Formula, System, Method, Remark, Result
pristine RuAl(110), "Al atom (in C2H6Al; bonded to 2 C, and to 2 Ru of the surface) of reacted AlMe2Cl (split into C2H6Al (on Ru) and Cl (on Al and Ru)), adsorption density 1.00 nm⁻²", RPBE ΔSCF on r2SCAN+rVV10 geometries, "its lab check passed, but had no case like this; other products may be lower", Al 2p3/2 CLS relative to the substrate component 0.93 eV
amorphous Al2O3 with a surface OH density of 7.2 nm⁻², "surface Al atom (bonded to 5 O, and to N of the adsorbate; 1.9 Å below the adsorbate-free surface's top heavy atom) beside intact adsorbed tBuNH2, adsorption density 0.90 nm⁻²", r2SCAN ΔSCF on r2SCAN+rVV10 geometries, "one small patch, and a learned potential made the glass; the surface is metastable, as it has a lower form", Al 2p3/2 CLS relative to the substrate component 0.63 eV; initial-state part of BE(Al 2p3/2) − BE(substrate Al 2p3/2) 0.58 eV; final-state contribution to the Al 2p3/2 core-level shift relative to the substrate peak 0.05 eV